First-principles data

Q: What does r2SCAN+rVV10 give for a-SiBOx (Si:B = 75:25) (remark: a learned potential made the glass; the cells have voids)?
A: The ε_∞ is 2.14 and the static relative permittivity is 3.67.

Q: What does r2SCAN+rVV10 give for a-ZrWOx (Zr:W = 60:40) (remark: a learned potential made the glass)?
A: The ε_∞ is 4.21 and the static relative permittivity is 17.8.

Task: estimate the r2SCAN+rVV10 result for a-Al-Sc-Si-O-N (cation ratio Al:Sc:Si = 63:23:14, N/(N+O) = 0.5) (remark: a learned potential made the glass).
Answer: ε_∞ 3.96 and static relative permittivity 11.6

Task: estimate the r2SCAN+rVV10 result for a-Ge–Te–Se (42 at.% Ge, 29 at.% Te and 29 at.% Se) (remark: a learned potential made the glass).
Answer: ε_∞ 12.2 and static relative permittivity 21.9

Task: estimate the r2SCAN+rVV10 result for a-AlSiYOx (Al:Si:Y = 40:30:30) (remark: a learned potential made the glass).
Answer: ε_∞ 2.96 and static relative permittivity 10.0

Task: estimate the r2SCAN+rVV10 result for amorphous tantalum niobium oxide (Nb/(Ta+Nb) = 0.46) (remark: a learned potential made the glass; the cells have voids).
Answer: ε_∞ 4.18 and static relative permittivity 22.3

Q: What does r2SCAN+rVV10 give for a-Ga–As–Se (17 at.% Ga, 48 at.% As and 35 at.% Se) (remark: a learned potential made the glass; the alloy has partly unmixed)?
A: The ε_∞ is 9.80 and the static relative permittivity is 15.3.

Task: estimate the r2SCAN+rVV10 result for amorphous Al54Ba25Si16Sr5 oxide (remark: a learned potential made the glass).
Answer: ε_∞ 2.80 and static relative permittivity 10.2